First-principles data

TASK on r2SCAN+rVV10 geometries gives a shorted capacitor of polar (Pca21) Hf0.5Zr0.5O2 (001) between Ta-ended TaN(111) electrodes (8 cation planes thick, ordered alloy, rock-salt TaN strained to fit the film, abrupt single-domain model, polarization counted from cubic fluorite, with 1/2 O removed for each outermost cation at its top interface, polarized toward the top interface) (remark: the same calculation in HSE06 missed its lab check; an electrode reconstructed) an electron barrier height for polarization directed away from the interface of 1.23 eV, an electron barrier Φ_e at the interface with positive bound polarization charge of 0.71 eV, a hole Schottky barrier height with polarization pointing away from the interface of 4.10 eV and a hole barrier Φ_h at the interface with positive bound polarization charge of 4.62 eV. LDA on r2SCAN+rVV10 geometries predicts that an MFM capacitor at V = 0 (film: Pca21 Hf0.5Zr0.5O2 (001), both electrodes: W (110)) (8-cation-plane ordered-alloy film, bcc W electrodes strained to the film's in-plane lattice, abrupt monodomain model, P referenced to cubic fluorite, top electrode's interfacial plane replaced by Pt, polarization directed away from the top interface) (remark: the same calculation in HSE06 missed its lab check; an electrode reconstructed) has an electron barrier height for polarization directed away from the interface of 1.92 eV, an electron barrier Φ_e at the interface with positive bound polarization charge of 1.72 eV, a hole Schottky barrier height with polarization pointing away from the interface of 2.05 eV and a hole barrier Φ_h at the interface with positive bound polarization charge of 2.26 eV. LDA on r2SCAN+rVV10 geometries gives a w-Al0.67Sc0.33N(0001) capacitor (Mo(110) electrodes, shorted, V = 0) (8 cation planes thick, ordered alloy with zigzag chains of the rarer cation, bcc Mo strained to fit the film, abrupt single-domain model, with Al in place of the metal of the electrode's first plane at its top interface, polarized away from the top interface) (remark: the same calculation in HSE06 missed its lab check; an electrode reconstructed) an electron barrier height for polarization directed away from the interface of 0.47 eV, an electron barrier Φ_e at the interface with positive bound polarization charge of 1.16 eV, a hole Schottky barrier height with polarization pointing away from the interface of 2.41 eV and a hole barrier Φ_h at the interface with positive bound polarization charge of 1.72 eV. HSE06 band edges on the r2SCAN+rVV10 line-up gives a hexagonal wurtzite Al0.67Sc0.33N(0001) slab between the Ti-terminated (111) surfaces of two TiN electrodes shorted together (8 cation planes thick, ordered alloy with zigzag chains of the rarer cation, rock-salt TiN strained to fit the film, single domain, with Ga in place of all the outermost cations at its top interface, polarized toward the top interface) (remark: this method missed its lab check; the electrode is strained by up to 5.6%; an interface reacted) an electron barrier height for polarization directed away from the interface of 0.84 eV, an electron barrier Φ_e at the interface with positive bound polarization charge of 0.95 eV, a hole Schottky barrier height with polarization pointing away from the interface of 3.29 eV and a hole barrier Φ_h at the interface with positive bound polarization charge of 3.19 eV.